First-principles data

1. WMo3O12 (Pm): rev-vdW-DF2 formation energy -2.11 eV/atom